{"compound": "Li2MnSnSe4", "space_group": "I-4, no. 82", "method": "HSE06, on the structure from r2SCAN, of the electrons alone, at long wavelengths", "birefringence": 0.084, "refractive index": 2.257}
{"compound": "Ca2CoReO6", "space_group": "P21/c, no. 14", "method": "PBEsol+DMFT at 600 K with no U on the anions", "photon energy at which an insulator's absorption reaches 5 per μm by DMFT [eV]": 1.5, "absorption coefficient at 633 nm by DMFT [per μm]": 18.7, "reflectance at 633 nm by DMFT [%]": 30, "gap of the paramagnet in DMFT's optics [eV]": 1.2, "solar absorptance of an insulator's 200 nm film by DMFT [%]": 62}
{"compound": "Y4MgCu (100)", "space_group": "F-43m, no. 216", "method": "r2SCAN", "surface energy [J/m²]": 1.09}
{"compound": "Sc2Co3Si", "space_group": "P63/mmc, no. 194", "method": "r2SCAN", "width of the hyperbolic range of photon energy [eV]": 0.00, "chroma C*": 3, "lightness L*": 80, "redness a*": 2, "yellowness b*": 3, "least plasma energy over polarisations [eV]": 1.57}
{"compound": "β-V3S", "method": "r2SCAN", "density [g/cm³]": 6.17, "energy above competing phases [meV/atom]": 32, "cohesive energy [eV/atom]": 4.87, "states at Fermi level [per eV per atom]": 0.63}
{"compound": "Co7Ni3", "space_group": "Amm2, no. 38", "method": "r2SCAN", "density [g/cm³]": 9.15, "energy above competing phases [meV/atom]": 22, "cohesive energy [eV/atom]": 4.70, "states at Fermi level [per eV per atom]": 0.74}
{"compound": "CsNdMnS3", "space_group": "Cmcm, no. 63", "method": "r2SCAN+rVV10", "shear modulus [GPa]": 18, "Young's modulus [GPa]": 44}
{"compound": "ilmenite NaSbO3", "space_group": "R-3", "method": "a fit to the RPA's screening (on r2SCAN's bands)", "inverse range of the screening [Å⁻¹]": 1.38}
{"compound": "K3GaO3", "space_group": "C2/m, no. 12", "method": "HSE06 with independent particles, at long wavelengths", "long-wave birefringence by independent particles on HSE06's bands": 0.035, "long-wave refractive index by independent particles on HSE06's bands": 1.63}
{"compound": "Na6GaNb3Si6O24", "space_group": "P1, no. 1", "method": "an optimally tuned hybrid (PBE-based)", "tuned share of exact exchange at short range [%]": 33.5, "spread of the Wannier function that it's tuned on [Å²]": 0.90}
{"compound": "BaMnTeO6", "space_group": "P-31c, no. 163", "method": "r2SCAN", "bulk modulus [GPa]": 104}
{"compound": "ordered Mg0.5Cd0.5Te0.5Se0.5", "space_group": "R3m, no. 160", "method": "Boltzmann equation in r2SCAN+rVV10", "share of the lattice thermal conductivity that is tunnelling between modes at 300 K by the Boltzmann equation in r2SCAN [%]": 0.84, "ratio of the best direction's lattice thermal conductivity to the worst's at 300 K by the Boltzmann equation in r2SCAN": 1.25, "lattice thermal conductivity in its worst direction at 300 K by the Boltzmann equation in r2SCAN [W/(m K)]": 5.61, "mean width of the phonons, as a share of their frequency, at 300 K by the Boltzmann equation in r2SCAN [%]": 1.46, "mean lattice thermal conductivity at 300 K by the Boltzmann equation in r2SCAN [W/(m K)]": 6.55}